Computed values

DFT (PBEsol) gives Ga substituting for Si in beta-Si3N4 (P63/m) (16.7% Ga) (remark: doubtful) a net spin moment of the cell of 0.187 μB and a largest spin moment on one atom of 0.052 μB.
HSE06@PBE gives bismuth at the germanium position in GeSiN2O (Cm) (with 25% bismuth) a calculated widest gap near the Fermi level of 2.561 eV, a calculated gap between filled and empty levels of 1.126 eV, a net spin moment of the cell of 1 μB and a largest spin moment on one atom of 0.186 μB.
HSE06@PBE gives CsBaI3 (Pnma) (remark: doubtful: a label or description may not fit the structure that was computed) a calculated band gap of 4.62 eV.
DFT (PBE) gives CoFe(100) surface (C2/m) (12.7 Å slab) a work function of 4.04 eV.
DFT (PBE) predicts that GeSi2(001) surface (C2/m) (d_slab = 11.5 Å, hydrogen termination) has an ionization energy of 4.56 eV.
HSE06@PBE gives AgHF2 (R-3m) a calculated widest gap near the Fermi level of 3.702 eV and a calculated gap between filled and empty levels of 3.702 eV.
HSE06@PBE predicts that In3AlAs4 (Pm) has a calculated band gap of 0.82 eV.
DFT (PBEsol) predicts that a slab cut parallel to the (111) plane of Rh (~11 Å thick, outermost Rh replaced by Cu) has a density of states within about 0.2 eV of the Fermi level of 1.129 states/eV per atom.
PET-MAD-S 1.6+D3(BJ) (machine-learned potential) predicts that SeS3 (P3121) has an energy of formation of -0.04 eV/atom.
DFT (PBE) predicts that a neutral oxygen vacancy in rutile IrO2 (simulation box of 24 atoms) has a mean outward shift of the defect site's first shell of neighbours of -0.132 Å and a largest shift of a host atom of 0.210 Å.
DFT (PBE) gives Pt3In2 (P63/mmc) a density of states within about 0.4 eV of the Fermi level of 0.205 states/eV per atom.
HSE06@PBE predicts that zinc-blende SiGe(110) surface (d_slab = 17.7 Å, hydrogen termination) has a calculated smallest direct gap of 1.423 eV.
DFT (PBE) predicts that Ge3HfSi2N8 (C2) has a calculated band gap of 1.99 eV.
DFT (r2SCAN) gives Hf2Zr2TaNbN6 (C2) a density of states within about 0.4 eV of the Fermi level of 0.321 states/eV per atom.
DFT (PBEsol) predicts that AlIn (P4/mmm) has a density of states within about 0.4 eV of the Fermi level of 0.429 states/eV per atom.
DFT (LDA) gives TiPtSi(001) surface (Pnma) (18.3 Å slab) (remark: doubtful: it includes the strain energy of another functional's geometry) a surface energy of 2.68 J/m2.